{"compound": "thermal (plasma-free) ALD of Mo on Mo(110), MoBr4 + H2 chemistry", "system": "doses: 10 Pa for 2 s then 100 Pa for 10 s, with 5 s purges", "method": "a mean-field microkinetic model on optB88-vdW//rev-vdW-DF2 (worse than guessing on published processes)", "remark": "this model missed its lab check; no growth of Mo, with solid MoBr2 favoured; that may be false, as this functional puts deposition too far uphill", "net Mo gain per ALD cycle at a substrate temperature of 100 °C [atoms/nm²]": 0.00}
{"compound": "thermal-mode ALD of Mo3Si, step 1 MoO2Cl2, step 2 SiCl4, step 3 H2, on the Si-terminated Mo3Si(110) growth surface", "system": "doses: 10 Pa for 2 s then 100 Pa for 10 s then 100 Pa for 10 s, with 5 s purges", "method": "a mean-field microkinetic model on optB88-vdW//rev-vdW-DF2 (worse than guessing on published processes)", "remark": "this model missed its lab check; saturation is unsure, as dense layers rebuild the surface; no growth of Mo3Si, with solid SiO2 favoured; that may be false, as this functional puts deposition too far uphill", "net Mo gain per ALD cycle at a substrate temperature of 300 °C [atoms/nm²]": 0.15, "net Si gain per ALD cycle at a substrate temperature of 300 °C [atoms/nm²]": 0.00}
{"compound": "thermal ALD of MoSi2 on Si-terminated hexagonal MoSi2(10-11) from MoO2Cl2, then Si2H6", "system": "doses: 10 Pa for 2 s then 100 Pa for 10 s, with 5 s purges", "method": "a mean-field microkinetic model on r2SCAN+rVV10//rev-vdW-DF2 (worse than guessing on published processes)", "remark": "this model missed its lab check; some by-products' volatility is assumed; saturation is unsure, as dense layers rebuild the surface; no growth of MoSi2, with solid SiO2 favoured; that may be false, as this functional puts deposition too far uphill", "net Mo gain per ALD cycle at a substrate temperature of 100 °C [atoms/nm²]": 0.00, "net Si gain per ALD cycle at a substrate temperature of 100 °C [atoms/nm²]": 0.00, "net Mo gain per ALD cycle at a substrate temperature of 300 °C [atoms/nm²]": 0.00, "net Si gain per ALD cycle at a substrate temperature of 300 °C [atoms/nm²]": 0.00, "net Mo gain per ALD cycle at a substrate temperature of 400 °C [atoms/nm²]": 0.00, "net Si gain per ALD cycle at a substrate temperature of 400 °C [atoms/nm²]": 0.00}